Simulation summary

Au2In3Sb (R3m) (+1% (0001) biaxial strain) was studied in DFT-PBEsol, where its unit cell dimension a equals 4.681 angstrom, its c-axis lattice parameter equals 22.89 angstrom, its mass density equals 9.866 g/cm3, its ⟨dNN⟩ equals 2.828 angstrom, its shortest Au nearest-neighbour distance equals 2.796 angstrom and its maximum distance from Au to its first-shell neighbors equals 2.949 angstrom.